DFT results

Crystal, System, Method, Remark, Adsorption energy (negative if bound) [eV]
"XeF2/Si(110):H, with each top-layer Si bonded to a single H", "not dissociated, surface concentration 0.80E14 cm-2", HSE06-D3//r2SCAN+rVV10, "not checked against measurements; at best metastable, as a reacted form is lower in r2SCAN+rVV10", -0.25
"H2O2(ads) on a-SiO2, OH site density 4.1 /nm²", "not dissociated, surface concentration 0.69E14 cm-2", ωB97M-V//r2SCAN+rVV10, "the same calculation in r2SCAN+rVV10 missed its lab check; one small patch, and a learned potential made the glass; the surface is metastable, as it has a lower form", -0.75
SiH4 adsorbate on a bare α-Al2O3(1-102) slab, "not dissociated, surface concentration 0.82E14 cm-2", r2SCAN+rVV10, not checked against measurements, -0.90
"Pt(MeCp)Me3 adsorbed on fluorinated monoclinic HfO2(-111), with 18.3 F per nm²", "not dissociated, surface concentration 0.76E14 cm-2", HSE06-D3//r2SCAN+rVV10, "not checked against measurements; the surface is metastable, as it has a lower form; a bond of the surface opens", -0.94